Calculated properties

h-BN (P63/mmc), N on B's site next to interstitial H, at the measured lattice, charge 0, Cs symmetry | DFT-r2SCAN | bond length r(H–N) in the defect centre 1.004 angstrom | H···A distance (A = nearest acceptor faced by the defect H, here N) 2.013 angstrom | average N–N bond length over 2 bonds to the defect N 1.418 angstrom | net integrated spin magnetization 1 Bohr magnetons